{"compound": "BiSbSe3", "space_group": "Cc", "method": "DFT (LDA)", "remark": "doubtful: it includes the strain energy of another functional's geometry", "formation energy [eV per atom]": -0.21}
{"compound": "trigonal Al₂Ni₃PdTi₂", "space_group": "P3m1, no. 156", "system": "-1% uniaxial strain along [1-100]", "method": "vdW-DF2", "density of states within about 0.2 eV of the Fermi level [states/eV per atom]": 0.746}
{"compound": "tetragonal ordered Mg₀.₅Cd₀.₅Ag", "space_group": "P4/mmm, no. 123", "method": "DFT (r2SCAN)", "remark": "doubtful", "mean Fermi velocity [10⁵ m/s]": 12.86}
{"compound": "tetragonal Pd₃AuY₂", "space_group": "P4mm, no. 99", "system": "+0.5% uniaxial strain along [100]", "method": "PET-OMat-S (machine-learned potential)", "energy relative to the unstrained cell [meV/atom]": 0.058, "uniaxial stress, positive in tension [GPa]": 0.187}
{"compound": "monoclinic C₂H₆Hg", "space_group": "P2₁/c, no. 14", "method": "HSE06+D3", "remark": "doubtful", "electron effective mass [electron masses]": 1.04}
{"compound": "tetragonal Al₄Ag₂PtCo", "space_group": "P4mm, no. 99", "method": "PBEsol+DMFT", "largest lasting moment of a d shell in the paramagnet [μB]": 0.329, "largest instantaneous moment of a d shell [μB]": 1.323, "mass enhancement of the quasiparticles": 1.370}
{"compound": "HgCu5", "space_group": "Amm2", "method": "RPA@r2SCAN", "formation energy [eV per atom]": 0.07}
{"compound": "hexagonal PdSrO₃", "space_group": "P6₃/mmc, no. 194", "system": "on the lattice of BaPdO3", "method": "hybrid DFT (HSE06)", "calculated smallest direct gap [eV]": 3.619, "hole mass (harmonic mean over directions) [m_e]": 2.278}
{"compound": "tetragonal TiSiO₄ (titanium orthosilicate)", "space_group": "I4̄m2, no. 119", "method": "MS0", "formation energy [eV per atom]": -2.97}
{"compound": "MnCdNi2", "space_group": "I4/mmm", "system": "on the lattice of MnCdAl2", "method": "HSE12s", "calculated band gap [eV]": 0.00}
{"compound": "trigonal ordered Hf₀.₅Zr₀.₅VN₂", "space_group": "P3m1, no. 156", "method": "PBEsol+DMFT", "calculated band gap [eV]": 0.00}
{"compound": "monoclinic V₂PdS₂Se₄", "space_group": "C2/m, no. 12", "method": "r2SCAN+D3(BJ)", "density of states within about 0.2 eV of the Fermi level [states/eV per atom]": 0.259}
{"compound": "orthorhombic SnGa₃Ag₂Zr₂", "space_group": "Fmmm, no. 69", "method": "hybrid DFT (HSE06)", "calculated band gap [eV]": 0.00}
{"compound": "trigonal ordered Mg₀.₅Hg₀.₅S₀.₂₅Se₀.₇₅", "space_group": "P3m1, no. 156", "method": "hybrid DFT (HSE06)", "bulk modulus [GPa]": 52}
{"compound": "orthorhombic PuNa₃O₄", "space_group": "Fmmm, no. 69", "system": "+1.2% biaxial strain in the (001) plane", "method": "DFT (r2SCAN)", "largest spin moment on one atom [μB]": 3.355}
{"compound": "tetragonal PtV", "space_group": "P4/nmm, no. 129", "method": "DFT (r2SCAN)", "density [g/cm³]": 14.10, "mean distance to the nearest neighbour [Å]": 2.559, "lattice constant a [Å]": 3.174, "lattice constant c [Å]": 5.752, "mean distance from the Pt site to its 14 nearest neighbours [Å]": 2.861}
{"compound": "hexagonal Co₂Si (dicobalt silicide)", "space_group": "P6₃/mmc, no. 194", "method": "AM05", "density of states within about 0.2 eV of the Fermi level [states/eV per atom]": 0.900}
{"compound": "orthorhombic Al₂Cu₂AgRh₃", "space_group": "Pmmm, no. 47", "system": "+1.6% uniaxial strain along [010]", "method": "DFT (r2SCAN)", "lattice constant a [Å]": 4.153, "lattice constant b [Å]": 4.322, "lattice constant c [Å]": 6.002, "density [g/cm³]": 9.212, "mean distance to the nearest neighbour [Å]": 2.544, "shortest distance from Rh to its first shell of neighbours [Å]": 2.515}
{"compound": "rhombohedral Sn₂Pt₂Mg₃", "space_group": "R3̄m, no. 166", "method": "rSCAN", "remark": "doubtful: it includes the strain energy of another functional's geometry", "formation energy [eV per atom]": -0.59}
{"compound": "rhombohedral Mo₅Ti₂", "space_group": "R3̄m, no. 166", "method": "DFT-PBEsol", "density of states within about 0.2 eV of the Fermi level [states/eV per atom]": 0.752}
{"compound": "hexagonal NiCo₃", "space_group": "P6̄m2, no. 187", "method": "PBEsol+SOC", "magnetic moment [μB per atom]": 1.38}
{"compound": "hexagonal InTi₄C₂O", "space_group": "P6̄m2, no. 187", "method": "DFT-PBEsol", "remark": "without LO-TO splitting", "highest zone-center phonon [cm⁻¹]": 681}
{"compound": "CrRh3", "space_group": "Pmmn", "method": "DFT (LDA)", "calculated band gap [eV]": 0.00}
{"compound": "tetragonal CuPd₅Mn₂", "space_group": "I4/mmm, no. 139", "method": "MACE-MPA-0 (machine-learned potential)", "elastic constant C44 [GPa]": 88.50, "Poisson's ratio (Hill average)": 0.317, "longitudinal speed of sound in a polycrystal [km/s]": 4.732, "transverse speed of sound in a polycrystal [km/s]": 2.449, "elastic Debye temperature [K]": 331.2}